Calculated properties

With N12-SX, we obtain for cadmium mercury sulfide (Cd₂HgS₃) [No. 36] a calculated band gap of 1.63 eV.
Calculations on W at the Si position in O₄SiZn₂ phase II (1 in 4) with HSE yield a calculated widest gap near the Fermi level of 3.604 eV, a calculated gap between filled and empty levels of 0.342 eV, a net spin moment of the cell of 2 μB and a largest spin moment on one atom of 0.925 μB. In experiments on undoped O4SiZn2 (willemite, R-3), the band gap is 5.4 eV.
With HSE, we obtain for the (110) face of cesium indium chromium iodide (Cs₂InCrI₆) [No. 225] (8.3 Å film) (remark: not the ground state) a mean distance to the nearest neighbour of 3.027 Å, a distance between the film's outermost nuclei of 7.542 Å and a shortest distance between two atoms of 2.688 Å.
Calculations on CsRbTc2F12 [R-3m] with vdW-DF-C09 yield an energy of formation of -2.52 eV per atom.
Calculations on a neutral Rh-on-Cu antisite in CuGa₂MnRh₂Ti₂ [No. 115] (32-atom cell) with HSE12 yield a density of states within about 0.4 eV of the Fermi level of 0.223 states/eV per atom.
With r2SCAN+SOC, we obtain for the (101̄0) face of yttrium bismuth sulfide (Y₃Bi₂S) [No. 164] (14.6 Å film) (remark: doubtful: it includes the strain energy of another functional's geometry) a surface energy of 1.17 J/m².
Calculations on the (110) face of gamma-CuI [No. 216] (6.3 Å film) with HSE yield a calculated band gap of 2.11 eV. In the lab, bulk CuI (F-43m) shows a band gap of 3.0 eV (approximate).
With GGA-PBEsol, we obtain for P at the S position (site 2 of 3) in In₆S₃Se₂Te [No. 156] (1 in 9) (remark: doubtful: it includes the strain energy of another functional's geometry) a substitution energy of 1.53 eV.
With GGA-PBEsol, we obtain for CuH₂O₆Se₂ [No. 14] (remark: not the ground state) a largest spin moment on one atom of 0.621 μB.
With r²SCAN, we obtain for Na at the Al position in C54 Al₂Ru (3.12% Na) a lattice constant a of 4.703 Å, a lattice constant b of 7.981 Å, a lattice constant c of 8.855 Å, a mean distance from the doped site to its 10 nearest neighbours of 2.708 Å and a change in volume per atom of 0.755 %.
Calculations on F at the N position (next to 2 Nb and 3 Ta) in ordered Ta₀.₅Nb₀.₅N [No. 150] (1 in 18) with GGA-PBEsol yield a density of states within about 0.4 eV of the Fermi level of 0.243 states/eV per atom.
With B3LYP, we obtain for Cl at the S position in cesium gold sulfide (CsAu₃S₂) [No. 164] (1 in 12) a calculated widest gap near the Fermi level of 1.701 eV, a calculated gap between filled and empty levels of 1.206 eV, a net spin moment of the cell of 1 μB and a largest spin moment on one atom of 0.184 μB.
With GGA-PBEsol, we obtain for the Cu-Sn compound Cu₃Sn [No. 194] a density of states within about 0.4 eV of the Fermi level of 0.264 states/eV per atom.
Calculations on Fe substituting for Mo (site 4 of 4) in Mo2S3Te [Pmm2] (1 in 8) with SCAN0 (remark: doubtful: the moment doesn't fit the electron count, so bands are partly filled on this k-mesh) yield a calculated widest gap near the Fermi level of 0.289 eV, a calculated gap between filled and empty levels of 0.000 eV, a net spin moment of the cell of 2.5 μB and a largest spin moment on one atom of 3.400 μB.
With LDA, we obtain for the Ta-Ru-Co-Al compound TaRuCoAl [No. 216] a density of states within about 0.4 eV of the Fermi level of 0.784 states/eV per atom, a spin polarisation near the Fermi level of 7.72 % and a largest spin moment on one atom of 0.255 μB.
Calculations on the (112̄0) face of strontium platinum tungsten oxide (SrPtWO₆) [No. 149] (7.9 Å film) with r²SCAN (remark: doubtful: a missing or small moment may come from starting with too little spin, or none) yield a surface energy of 1.26 J/m².
Calculations on the (110) face of Br₂CaClIn [No. 63] (12.2 Å film) with SOGGA yield an electron affinity of 2.92 eV.
Calculations on a neutral vacancy on the Pt sublattice in scandium titanium platinum nitride (ScTi₂PtN) [No. 140] (30-atom cell, from the pure elements) with MS-B86bl (remark: doubtful: it includes the strain energy of another functional's geometry) yield a defect formation energy of 4.34 eV.
With HSE, we obtain for In2PAs [Cm] a calculated widest gap near the Fermi level of 0.821 eV and a calculated gap between filled and empty levels of 0.821 eV.
With GGA-PBEsol, we obtain for the (001) face of AgBS₂ [No. 15] (11.6 Å film) a surface energy of 0.40 J/m².
Calculations on Hg at the Au position (site 2 of 2) in strontium gold arsenide (SrAuAs) [No. 187] (1 in 12) with GGA-PBEsol yield a substitution energy of 0.84 eV.
With PBEsol+DMFT, we obtain for the (100) face of NiO₃Se [No. 62] (8.8 Å film) (remark: not the ground state) a largest lasting moment of a d shell in the paramagnet of 1.894 μB and a largest instantaneous moment of a d shell of 1.924 μB.
Calculations on Sb at the Pt position (next to 1 S, 1 Se and 4 Te) in ordered PtS₀.₂₅SeTe₀.₇₅ [No. 1] (1 in 8) with LDA yield a density of states within about 0.4 eV of the Fermi level of 0.332 states/eV per atom.
Calculations on the (110) face of Zr-Ru-Co-Ga compound ZrRuCoGa [No. 216] (6.5 Å film) with LDA (remark: doubtful: it includes the strain energy of another functional's geometry) yield a surface energy of 2.32 J/m².
Calculations on Sr6Au9Ag3Al11Cd [P2] with HISS yield a density of states within about 0.4 eV of the Fermi level of 0.385 states/eV per atom.
Calculations on the (101) face of AmClO [No. 129] (10.2 Å film) with r²SCAN (remark: doubtful) yield a work function of 4.34 eV.
Calculations on H-type La₂O₇Si₂ [No. 2] with r²SCAN yield a calculated widest gap near the Fermi level of 5.374 eV and a calculated gap between filled and empty levels of 5.374 eV.
Calculations on the (100) surface of Y5SiSe4 [I4/m] (4.5 Å film) with GGA-PBEsol yield a work function of 2.90 eV.
Calculations on Ag at the Ni position (site 2 of 3) in barium nickel oxide (Ba₆Ni₅O₁₅) [No. 155] (1 in 5) with GGA-PBEsol (remark: doubtful: the moment doesn't fit the electron count, so bands are partly filled on this k-mesh) yield a net spin moment of the cell of 4.708 μB and a largest spin moment on one atom of 1.686 μB.
With r²SCAN, we obtain for the (11-20) surface of BaCaS2 [P63/mmc] (8.3 Å film) a calculated band gap of 2.72 eV.
With r²SCAN, we obtain for Al substituting for Sn (5-fold site) in Ba2Ag4InSn3 [C222] (1 in 9) a density of states within about 0.4 eV of the Fermi level of 0.486 states/eV per atom.
Calculations on Lu₂Mg₃N₃O₃Sc [No. 12] with HSE yield a calculated band gap of 2.01 eV.